Calculated properties

triclinic ordered Zr₀.₅Ti₁.₅Ta₃Si₄ in P1 / HSE12s / volume per atom 15.7 Å³/atom
tetragonal Cu1 O1 S1 Y1 in P4/nmm / PBEsol / electron effective mass 0.32 m_e
orthorhombic Hf1 Ir1 Ru1 Sc1 in Imm2 / PBEsol / incompressibility 199 GPa
orthorhombic Pd1 S1 Sn1 in Pca2₁, neutral antisite Sn on the Pd sublattice, supercell of 24 atoms / HSE06 / calculated energy of the lowest unoccupied state relative to the highest occupied state 0.000 eV
rhombohedral Hf3 N7 Nb2 Zr2 in R3m / r2SCAN / c33 440.8 GPa / c44 204.6 GPa / Poisson's ratio (Voigt–Reuss–Hill average) 0.255
tetragonal As1 La1 Ni1 Rh1 Sn1 in P4/nmm / r2SCAN / volume per atom 19.3 Å³/atom
tetragonal Al1 Pt1 Ru1 Ti1 in P4mm, Sc atom occupying a Ti lattice site, on 1 of 8 sublattice sites / r2SCAN+SOC / electronic density of states near the Fermi level (within about 0.4 eV) 0.428 states/eV per atom
trigonal Al6 Ir3 Rh1 in P3m1, neutral Al monovacancy (site 3 of 6), 30-atom supercell, elemental reference states / PBEsol / defect formation energy 3.36 eV
trigonal ordered InSe₀.₅S₀.₅ in P3m1, As atom occupying a Se lattice site (site 2 of 3), on 1 of 9 sublattice sites / rVV10 (remark: doubtful) / total spin magnetic moment of the cell 0.242 μB / max. atomic spin moment ms 0.061 μB
trigonal Ga1 H1 P1 Rb1 in P3m1 / HISS / calculated lowest direct bandgap 2.890 eV
monoclinic Mo2 Nb2 S10 W1 in Cm / HSE06+D3(BJ) / calculated VBM–CBM gap 0.00 eV
cubic B3 Ca4 Li1 N6 in Im-3m / DSH / calculated widest DOS gap near the Fermi level EF 4.046 eV / calculated energy of the lowest unoccupied state relative to the highest occupied state 4.046 eV
orthorhombic Al1 Ru3 Sc2(010) surface in Cmmm, film thickness 19.7 Å / optB88-vdW / electronic density of states near the Fermi level (within about 0.2 eV) 0.914 states/eV per atom
tetragonal ordered YAs₀.₂Sb₀.₈(100) surface in I4/mmm, film thickness 8.6 Å / LDA (remark: doubtful: it includes the strain energy of another functional's geometry) / surface energy per unit area 1.26 J m-2
PdNiGe in P4/nmm, neutral He interstitial, 24-atom cell, from the pure elements / TM (remark: doubtful: it includes the strain energy of another functional's geometry) / defect formation energy 3.10 eV
monoclinic ordered Sb₂S₀.₅Se₁.₅Te in Cm, neutral Sb monovacancy (site 3 of 4), 30-atom supercell, elemental reference states / MACE-MPA-0+D3(BJ) (machine-learned potential) / defect formation energy 1.49 eV
tetragonal Al1 Ca2 Cu4 Zn3 in P-4m2, Ga atom occupying an Al lattice site, on 1 of 4 sublattice sites / r2SCAN+rVV10 / electronic density of states near the Fermi level (within about 0.4 eV) 0.428 states/eV per atom
rhombohedral LaCuO₃, Sc atom occupying a La lattice site, on 1 of 8 sublattice sites / r2SCAN+SOC / electronic density of states near the Fermi level (within about 0.4 eV) 0.256 states/eV per atom
Ta3WO6 in R3, Mo substituting for Ta (site 3 of 3), 1 in 12 / PBEsol / electronic density of states near the Fermi level (within about 0.4 eV) 0.417 states/eV per atom
monoclinic Cu6 La1 Ni6 in C2/m, neutral Cu monovacancy (site 2 of 3), 26-atom supercell, elemental reference states / r2SCAN / defect formation energy 1.16 eV
orthorhombic Cr1 O8 Sb1 Sc2 in Cmmm, neutral Li interstitial defect, 24-atom supercell, elemental reference states / r2SCAN+rVV10 / defect formation energy -3.30 eV
rhombohedral ordered Ga₀.₈₇₅Al₀.₁₂₅As₀.₈₇₅Sb₀.₁₂₅ in R3m, neutral antisite Sb on the Ga sublattice (site 3 of 7), 48-atom supercell, elemental reference states / r2SCAN+rVV10 (remark: doubtful: it includes the strain energy of another functional's geometry) / defect formation energy 2.65 eV
Ti2C in Pnma, (100) surface, 5.0 Å film / PBEsol / electronic density of states near the Fermi level (within about 0.2 eV) 0.904 states/eV per atom
cubic Al12 Si1(001) surface in Im-3, film thickness 3.8 Å / PBEsol / surface energy per unit area 1.06 J m-2
monoclinic Co1 Ir2 in C2/m / r2SCAN / lattice constant a 9.696 Å / b-axis length 2.692 Å / unit-cell parameter c 6.293 Å / ρ_calc 18.51 g cm⁻³ / nearest-neighbor distance averaged over all atoms 2.587 Å / conventional unit cell angle β 104.3 °
Ni2Ge3O8 in C2/m, (110) surface, 4.9 Å film / r2SCAN / max. atomic spin moment ms 1.626 μB
tetragonal Hg4 Pd1 Zr3 in I4/mmm / PBEsol (remark: doubtful: the cell and its end members may not have kept one structure) / energy relative to the composition-weighted average of ZrHg and PdHg in their P4/mmm forms 53.54 meV atom⁻¹
trigonal Ba6 Cu1 Ni1 in P-31c, Zn atom occupying a Ni lattice site, on 1 of 4 sublattice sites / PBEsol / ΔE_sub 0.00 eV
orthorhombic Al1 Ga1 Se3 in Cmc2₁, free-standing 2D crystal, number of layers: 1 / r2SCAN+D4 (remark: doubtful: it includes the strain energy of another functional's geometry) / heat of formation -0.80 eV/atom
Cs5CuSb2 in R-3m / SevenNet-0 (machine-learned potential) / c44 7.46 GPa / Poisson's ratio (Voigt–Reuss–Hill average) 0.299 / isotropic aggregate VP 2.471 km/s / transverse sound velocity vt of the polycrystalline aggregate 1.323 km/s / Debye temperature from elastic constants 122.1 K
TaIrCo4 in F-43m, Zn substituting for Co, 1 in 16 / HSE06 / total spin magnetic moment of the cell 29.05 μB / max. atomic spin moment ms 2.091 μB
tetragonal ordered ScAs₀.₅Sb₀.₅(110) surface in P4/mmm, film thickness 8.4 Å / PBEsol (remark: doubtful) / work function Φ 4.25 eV